ordered W0.75Mo1.25N (#25), neutral Mo vacancy (V_Mo) (site 2 of 5), 24-atom simulation cell, with respect to the elemental phases / PBEsol / energy of formation: 1.3 eV
Ti2IrCo2PtAl2 (#115), neutral Co-on-Al antisite defect (Co_Al), 32-atom simulation cell, with respect to the elemental phases / MACE-MPA-0 (machine-learned potential) (remark: doubtful: it relaxed to a cell whose proportions differ from the given one's by over 8%) / energy of formation: 1.8 eV
Ti2Pd2Au2InAl (P-4m2), neutral Au-on-In antisite, 32-atom cell, from the pure elements / r²SCAN / energy of formation: 0.3 eV
ZrPdAg (#194), neutral Pd-on-Zr antisite defect (Pd_Zr), 36-atom simulation cell, with respect to the elemental phases / PET-OMat-S (machine-learned potential) (remark: doubtful: the cell's symmetry or starting geometry may have kept it from a lower structure) / energy of formation: 0.8 eV
GaAl3P3As (#38), neutral Ga-on-As antisite defect (Ga_As), 32-atom simulation cell, with respect to the elemental phases / r²SCAN / energy of formation: 3.0 eV
Zr3RuFe2 (#123), neutral Ru vacancy (V_Ru), 24-atom simulation cell, with respect to the elemental phases / r²SCAN (remark: doubtful) / energy of formation: 2.2 eV
Mg3Zn4O7 (#12), neutral Mg-on-Zn antisite defect (Mg_Zn) (site 1 of 2), 42-atom simulation cell, with respect to the elemental phases / HSE06 (remark: doubtful: it includes the strain energy of another functional's geometry) / energy of formation: -2.8 eV
rock-salt zinc oxide, neutral Zn vacancy (V_Zn), Zn-rich environment, 32 atoms per supercell / PBEsol / energy of formation: 3.8 eV
SrRuCoO6 (#149), neutral F at an interstitial site (F_i), 27-atom simulation cell, with respect to the elemental phases / PBEsol / energy of formation: -0.6 eV
Cr4GeSe8 (F-43m), neutral Se-on-Cr antisite, 26-atom cell, from the pure elements / PET-OMat-S (machine-learned potential) / energy of formation: 2.1 eV
MgZn3SeTe3 (R3m), neutral Zn-on-Te antisite (site 3 of 3), 32-atom cell, from the pure elements / MACE-MPA-0 (machine-learned potential) / energy of formation: 2.9 eV
Sc3PTe (P-1), neutral Sc vacancy (site 1 of 3), 30-atom cell, from the pure elements / r²SCAN+D3(BJ) / energy of formation: 1.6 eV